aluminum orthoborate (AlBO$_3$) (space group #15) was studied in DD-RSH-CAM, where its calculated excess of the least direct gap over the band gap by DD-RSH-CAM equals 0.23 eV.
Within DD-RSH-CAM with spin-orbit coupling, niobium dioxyfluoride (NbO$_2$F) (space group #99) is found to have a calculated excess of the least direct gap over the band gap by DD-RSH-CAM of 0.29 eV.
Within DD-RSH-CAM with spin-orbit coupling, bismuth oxyfluoride (BiOF) (space group #82) is found to have a calculated excess of the least direct gap over the band gap by DD-RSH-CAM of 0.02 eV.
LuAlB$_2$O$_6$ (space group #15) was studied in DD-RSH-CAM with spin-orbit coupling, where its calculated excess of the least direct gap over the band gap by DD-RSH-CAM equals 0.19 eV.
Au$_2$AlP$_3$S$_{12}$ (space group #111) was studied in DD-RSH-CAM with spin-orbit coupling, where its calculated excess of the least direct gap over the band gap by DD-RSH-CAM equals 0.56 eV.
magnesium metagermanate (MgGeO$_3$) (space group #20) was studied in DD-RSH-CAM with spin-orbit coupling, where its calculated excess of the least direct gap over the band gap by DD-RSH-CAM equals 0.03 eV.
BaTe$_2$O$_7$ (space group #15) was studied in DD-RSH-CAM with spin-orbit coupling, where its calculated excess of the least direct gap over the band gap by DD-RSH-CAM equals 0.03 eV.
Within DD-RSH-CAM, aluminum phosphate (AlPO$_4$) (space group #69) is found to have a calculated excess of the least direct gap over the band gap by DD-RSH-CAM of 0.01 eV.
indium vanadate (InVO$_4$) (space group #11) was studied in DD-RSH-CAM with spin-orbit coupling, where its calculated excess of the least direct gap over the band gap by DD-RSH-CAM equals 0.29 eV.
the calcium gallium phosphide CaGa$_2$P$_2$ (space group #194) was studied in DD-RSH-CAM with spin-orbit coupling, where its calculated excess of the least direct gap over the band gap by DD-RSH-CAM equals 0.84 eV.
the potassium lead oxide K$_4$PbO$_4$ (space group #2) was studied in DD-RSH-CAM with spin-orbit coupling, where its calculated excess of the least direct gap over the band gap by DD-RSH-CAM equals 0.00 eV.
Within DD-RSH-CAM with spin-orbit coupling, the magnesium zinc oxide MgZn$_2$O$_3$ (space group #71) is found to have a calculated excess of the least direct gap over the band gap by DD-RSH-CAM of 0.74 eV.